Simulation summary

According to r2SCAN+rVV10 on rev-vdW-DF2 geometries, an ordered monolayer of the thiol C11H22S (R-SH → RS* + ½ H2, R = undec-10-enyl) on bare Ir(111) substrate (molecular coverage 3.93 nm⁻², 1 per periodic cell) (remark: this kind of calculation missed its lab check; such changes were mostly too negative) has a change in work function on coating of -1.67 eV.
According to r2SCAN+rVV10, the reaction Si-H* + Mg(EtCp)2 → Si-Mg(EtCp)* + EtCpH (ligand exchange on a hydrogen-ended surface) on Si(100)-2×1 fully terminated by H–Si–Si–H dimers (computational cell spanning 1.18 nm^2) (remark: its k-points omit Γ, so the gap may be too wide) has a highest occupied level of the slab (before the step, relative to vacuum) of -5.26 eV, a lowest unoccupied level of the slab (before the step, relative to vacuum) of -3.56 eV and a highest occupied level of the slab (after the step, with any gaseous product gone, relative to vacuum) of -4.89 eV.
According to HSE06 hybrid DFT, the S_O-W_Hf complex in monoclinic hafnia (charge 0, spin 1, on the O site with 3 Hf at a mean 2.08 Å, about C1 symmetry, nucleus: Hf with 7 O at 2.04 to 2.23 Å, 3.49 Å from the atom with the most spin) (remark: hardly checked against measurements for such a metal; the isotropic part lacks core polarization) has a principal ¹⁷⁷Hf hyperfine value (smallest in size) of 5.01 MHz, a principal ¹⁷⁷Hf hyperfine value (middle in size) of 5.50 MHz and a principal ¹⁷⁷Hf hyperfine value (largest in size) of 6.06 MHz.
According to r2SCAN with semicore states, a Ga atom (bonded to 5 O at 1.87 to 2.05 Å) in In-Ga-Zn oxide (amorphous, 1:2:1 metal atomic ratio) (defect-free quenched configuration #7) (remark: such values missed their lab check; a learned potential made the glass) has a quadrupole coupling C_Q of ⁷¹Ga of 9.7 MHz.
At the HSE06 (partly with r2SCAN force constants) + T-matrix and Boltzmann transport level, the point defect Al_Si in beta-silicon nitride (neutral defect, S = 1/2, directionally averaged) (remark: the same calculation in r2SCAN missed its lab check; leaves out scattering by the defect's spin or reorientation; this method makes the pure crystal's conductivity far too high) shows a lattice thermal conductivity at 300 K (1e17 defects/cm³) of 204 W/(m K), a lattice thermal conductivity at 300 K (1e18 defects/cm³) of 202 W/(m K), a lattice thermal conductivity at 300 K (1e19 defects/cm³) of 186 W/(m K), a lattice thermal conductivity at 300 K (1e20 defects/cm³) of 122 W/(m K) and a lattice thermal conductivity at 300 K (1e21 defects/cm³) of 50.8 W/(m K).
According to DFT (PBEsol), polar orthorhombic (Pca21) HfO2 with Y on 6.25% of the cation sites and Nb on 6.25% of the cation sites (clamped to the polar phase's (001) plane at -2% biaxial strain, in its own lowest orientation, one quasi-random Hf28Y2Nb2O64 cell) (remark: not checked against measurements) has an energy relative to the polar Pca21 film of -22.3 meV per formula unit.
At the HSE06 ΔSCF level, a Si atom (bonded to 1 H at 1.44 Å and 3 O at 1.61 to 1.64 Å; bonded to the added H; 2.6 Å into the amorphous SiO2 from the interface at the Si face (0001) of 4H-SiC) at an O vacancy with added 2 H (charge 0; 1.0 Å into the amorphous SiO2 from the interface at the Si face (0001) of 4H-SiC) in a stack of SiO₂ on the (0001) and (000-1) surfaces of 4H-SiC (remark: atoms' shifts narrowly missed their lab check; one small model of the interface; the frozen core made Si's shifts 12% too large in test molecules) shows a core-level Si 2p binding-energy shift (relative to the same atom without the defect) of -0.85 eV.
At the rev-vdW-DF2 level, the transition state of H penetration into the ferromagnetic Ni(111) surface (H coverage 14.7 nm⁻² (7 per cell), least strongly bound atom between its lowest-energy surface and subsurface (depth ≤ 2.15 Å) sites, others stay on the surface) (remark: the saddle leads to a state with another adatom moved) shows a vibrational frequency of H in the fixed host (lower of two modes across the path) of 1662 cm⁻¹ and a vibrational frequency of H in the fixed host (higher of two modes across the path) of 1710 cm⁻¹.
According to r2SCAN meta-GGA, interstitial Y in WN (space group Pm-3m) has a Bader charge of Y of 1.73 e, a magnetic moment of Y of 0 μB, a relaxation volume of 13.8 Å³ and a shortest Y-N distance of 2.20 Å.
At the RPBE on rescaled rev-vdW-DF2 geometries level, migration of atomic oxygen out toward the stepped (10-15) face of ruthenium (O coverage 14.8 atoms/nm² (15 per cell), most weakly bound atom moving from its most stable subsurface site (depth ≤ 2.15 Å) to its most stable surface site, the rest staying adsorbed) (remark: not checked against measurements; the highest saddle may be that of a move along the surface) shows an overall barrier (without zero-point energy) of 0.56 eV.
At the HSE06-D3(BJ)//r2SCAN+rVV10 level, the etch step (*O)3Si(OH) + H2O(g) → (*O)2Si(OH)2 + *OH (H2O breaking the Si-O back bond, with a neighbouring group of the surface as the proton's relay) on amorphous SiO₂ surface with 1.4 free OH/nm² (initial d(Si-O) = 1.62, 1.64, 1.64, 1.66 Å at the reacting Si, 1.64 Å bond broken, cell area 1.45 nm²) (remark: not checked against measurements; one patch of a glass that a learned potential made; one site of one small amorphous model; other bonds change too; the surface is metastable, as it has a lower form) shows a reaction energy (from the separated reactants to the product) of -0.95 eV.
At the ωB97X-D3(BJ) level, the pre-reaction complex of the gas-phase ligand exchange WH₂Br₃ + AlH₃ → WH₃Br₂ + AlH₂Br (spin-1/2 state) shows a W-Br distance (bond that the reaction breaks) of 2.40 Å, a W-Br Mayer bond order (bond that the reaction breaks) of 1.20, a Al-H distance (bond that the reaction breaks) of 1.78 Å, a Al-H Mayer bond order (bond that the reaction breaks) of 0.36, a W-H distance (bond that the reaction forms) of 1.79 Å and a W-H Mayer bond order (bond that the reaction forms) of 0.57.
At the level of a mean-field microkinetic model on r2SCAN+rVV10//rev-vdW-DF2 (worse than guessing on published processes), thermal ALD of Cu on the (111) surface of Cu with an Cu(P(CH₃)₃)(acac) pulse then a Zn(C₂H₅)₂ pulse (doses: 10 Pa for 2 s then 100 Pa for 10 s, with 5 s purges, acac: acetylacetonate) (remark: this model missed its lab check; the model has no sink for the precursor's carbon, so any that stays limits growth; unlimited, CVD-like growth from an endless supply of gas, off the film's composition, with solid C favoured; the co-reactant alone keeps depositing its own metal; not yet steady; the outcome rests on a by-product's vapour pressure, which is very unsure) shows a net Cu growth per cycle (300 °C) of 8900 atoms/nm².
At the RPBE//rev-vdW-DF2 level, MoO2Br2 adsorbed on Mo(110) precovered with 14.3 Al per nm² (1.12 nm² cell) (remark: the same calculation in rev-vdW-DF2 missed its lab check on clean surfaces; an adsorbed state may be short-lived; it may split as it lands) shows an adsorption energy (negative if bound) of -2.13 eV and a change in adsorption energy from the clean surface (positive if weaker) of 1.16 eV.
According to r2SCAN+rVV10, the ligand transfer F* + Al(CH3)2(OCH3) → OCH3* + AlF(CH3)2, which hands OCH3 to a top Zr atom (originally bonded to 6 F) on β-ZrF4(100) (1.54 nm² cell) has a length of the new O-Zr bond in the product of 1.86 Å.
According to HSE06 hybrid DFT, the point defect Ca_Mg in MgZn₃Se₄ (space group P-43m) (alloy with an ordered atomic arrangement) has an only stable charge of 0.00 e.
At the HISS level, the Be_Si-Cl_C complex in 4H-silicon carbide (space group P6₃mc) (hk configuration, C(h) and Si(k) sites, total magnetic moment 1 μ_B for q = 0 and 0 μ_B for q = -1) (remark: depends on the cell's size; such barriers missed their lab check, and real ones can be far lower) shows a classical capture barrier from the configuration-coordinate curves (electron capture at charge 0) of 0.00 eV and a Marcus capture barrier (electron capture at charge 0) of 0.01 eV.
At the PBEsol on r2SCAN geometries level, Re migration by the vacancy mechanism in WC (space group P-6m2) (on W's site, paired with a vacancy of W) (remark: the same calculation in r2SCAN missed its lab check) shows an activation energy of diffusion at a fixed vacancy concentration of 4.09 eV.
According to r2SCAN+rVV10//rev-vdW-DF2, adsorbed H atom on the Si-terminated (112) surface of tetragonal MoSi₂ carrying 2.4 preadsorbed (CH₃)₃CN per nm² (periodic surface cell of 1.65 square nanometres) (remark: the same calculation in rev-vdW-DF2 missed its lab check on clean surfaces; the clean surface's cell may differ in width) has a change in adsorption energy from the clean surface (positive if weaker) of -0.10 eV.
According to LAK on r2SCAN geometries, a Zn atom (bonded to 4 O; 3.94 Å from the defect) at an O vacancy (charge +2; the missing O was bonded to 1 In and 3 Zn; nearest metals Zn at 2.2 Å, In at 2.3 Å, Zn at 2.3 Å, Zn at 2.9 Å and Zn at 3.7 Å) in In-Ga-Zn oxide (amorphous, 5:1:6 metal atomic ratio) (remark: such values missed their lab check; a learned potential made the glass; includes a lasting rearrangement of the glass) has a quadrupole coupling C_Q of ⁶⁷Zn of -19.8 MHz.
At the ωB97M-V/C-PCM//B3LYP-D4 level, SiH₃-GeH₃ Si-Ge bond oxidation by peracetic acid (PAA) with HF in water, cluster model of SiGe (3 additional explicit water molecules, 1 M preassociated etchant, single-step oxidation) (remark: this method missed its lab check) shows a Gibbs energy of the reactant complex relative to the separated reactants (25 °C) of 34.3 kJ/mol, a Gibbs energy of the transition state relative to the separated reactants (Si-O forms, Ge-O forms, Si-Ge breaks, O-O breaks and 2 H transfers, 25 °C) of 124.6 kJ/mol and a Gibbs energy of the product complex relative to the separated reactants (25 °C) of -399.6 kJ/mol.
At the ωB97M-V/SMD//B3LYP-D4 level, the Si-O bond-breaking step in the wet etch of Si(CH₃)(OH)₂-OSi(OH)₃ (cluster model of an organosilicate low-k dielectric) by aqueous OH⁻ with N(CH₃)₄⁺ (extra explicit H2O: 3, etchant: 1 mol/L, preassociated, mechanism: associative) (remark: this method missed its lab check) shows an electronic energy of the reactant complex relative to the separated reactants of -113.9 kJ/mol, an electronic energy of the first transition state relative to the separated reactants (Si-O forms) of -54.8 kJ/mol, an electronic energy of the intermediate relative to the separated reactants (adduct) of -75.4 kJ/mol, an electronic energy of the second transition state relative to the separated reactants (Si-O breaks) of -52.7 kJ/mol and an electronic energy of the product complex relative to the separated reactants of -99.2 kJ/mol.
At the r2SCAN meta-GGA level, an In atom (neighbours O at 2.05, 2.10, 2.12 and 2.16 Å; nearest metal In at 3.13 Å; 2.19 Å from the defect) at an O vacancy (charge +1; the missing O was bonded to 3 In; nearest metals In at 2.2 Å, In at 2.3 Å, In at 2.8 Å, Zn at 3.6 Å and In at 3.7 Å) in In-Ga-Zn oxide (amorphous, 10:1:1 metal atomic ratio) (remark: not checked against measurements; a learned potential made the glass; it may ionize in a larger cell; this method's Ga and In couplings were 30 to 70% too small in two measured radicals; the isotropic part lacks core polarization; this form is never the stable one in HSE06) shows an isotropic ¹¹⁵In hyperfine coupling of 918 MHz, a principal ¹¹⁵In hyperfine value (smallest in size) of 890 MHz, a principal ¹¹⁵In hyperfine value (middle in size) of 891 MHz and a principal ¹¹⁵In hyperfine value (largest in size) of 974 MHz.
According to HSE06 on r2SCAN geometries, an O atom (bonded to 1 In, 1 Ga and 1 Zn; 3.54 Å from the defect) at an O vacancy holding one H (charge +1; as H on metal; the missing O was bonded to 1 In, 1 Ga and 1 Zn; nearest metals Ga at 2.1 Å, Zn at 2.1 Å, In at 2.7 Å, Ga at 2.7 Å and Zn at 3.1 Å) in amorphous In-Ga-Zn oxide (In:Ga:Zn = 1:4:1) (remark: such values missed their lab check; a learned potential made the glass; the sign means little, as η is near 1) has a quadrupole coupling C_Q of ¹⁷O of -5.45 MHz.
At the HSE06 hybrid DFT level, (V_O + F) near the interface of GaN(0001) with overlying Al₂O₃ (4.8 Å deep in a-Al₂O₃ on Ga-face GaN (0001), interface 1) (remark: one site in one model; a lower state of another sort isn't counted; a lower structure may be missing; not checked against measurements) shows a binding energy (positive if bound) relative to a free F atom (Fermi level at the VBM of GaN) of 4.77 eV and a binding energy (positive if bound) relative to a free F atom (Fermi level at mid-gap of GaN) of 6.37 eV.
According to B3LYP-D4/C-PCM, the aqueous cleavage of the Si-N bond of Si(OH)3-NH2 (a cluster model of silicon nitride) by HF2⁻ (2 further explicit waters, etchant at 1 mol/L, associative path) (remark: this method missed its lab check; ωB97M-V's Si-N barriers are far below those from measured etch rates) has a Gibbs energy rise at 25 °C (between the two points that set ωB97M-V's barrier) of 33.9 kJ/mol.
According to rev-vdW-DF2 with HSE06 band edges, the point defect Re_Hf in 1T-hafnium disulfide (chemical potentials referenced to the elemental phases) (remark: not checked against measurements) has a formation energy with Fermi level in mid gap of 4.78 eV and a most stable charge with Fermi level in mid gap of 0.00 e.
According to PBEsol ΔSCF on r2SCAN+rVV10 geometries, an F atom (in F5Mo; bonded to Mo, and to Sn of the surface) of reacted MoF6 (split into F5Mo (on O and Sn) and F (on Sn)) on clean rutile SnO₂(110) surface (surface coverage 0.78 nm⁻²) (remark: not checked against measurements; other products may be lower; less sure, as electrons probably drifted into a level that the hole pulls down) has a core-level F 1s binding-energy shift (relative to F bonded to Mo in gaseous MoF6) of -1.33 eV.
At the RPBE//rev-vdW-DF2 level, the reaction HfCp(NH)Cl2* → HfCpCl2* + NH* on Hf/N-terminated HfN(100) shows an activation barrier from the adsorbed reactant of 1.62 eV.
According to DFT (PBEsol), the band of the Ga-O stretch of OH bonded to Ga (the higher in wavenumber of 2 such; one mode per cell) at the reacting site before the step O-H* + WF6 → O-WF5* + HF on amorphous InGaZnO4 with 6.9 OH per nm² (1.2 nm² cell) (remark: such values missed their lab check in r2SCAN+rVV10; one small patch, and a learned potential made the glass) has a harmonic wavenumber of 669 cm-1.
According to PBEsol on HSE06 geometries, N on O's site with added H (charge +6; 4.0 Å into the amorphous InGaZn4O7 from the interface; nearest its centre are Zn at 1.7 Å, O at 1.8 Å and H at 2.1 Å) in a stack of amorphous HfO₂ film on amorphous InGaZn₄O₇ (remark: atoms' shifts narrowly missed their lab check; one small model of the interface; includes a wider rearrangement of the stack; an unsure alignment; atoms move off their sites) has an initial-state Zn 2p binding-energy shift caused by the defect (one atom 2.9 Å from the defect's centre) of 0.23 eV, an initial-state O 1s binding-energy shift caused by the defect (one atom 2.9 Å from the defect's centre) of 2.93 eV, an initial-state In 3d binding-energy shift caused by the defect (one atom 3.2 Å from the defect's centre) of 0.50 eV, an initial-state Ga 2p binding-energy shift caused by the defect (one atom 3.4 Å from the defect's centre) of 0.55 eV, an initial-state O 1s binding-energy shift caused by the defect (one atom 3.9 Å from the defect's centre) of 0.55 eV and an initial-state In 3d binding-energy shift caused by the defect (one atom 3.9 Å from the defect's centre) of 0.79 eV.
At the RPBE//rev-vdW-DF2 level, the reaction Hf(N(CH3)2)3(Cp)* → Hf(N(CH3)2)2(Cp)* + N(CH3)2* on Si-terminated HfSi(210) (axes b < c < a) (remark: this method puts whole depositions too far uphill) shows a reaction energy (each species adsorbed separately) of -1.14 eV.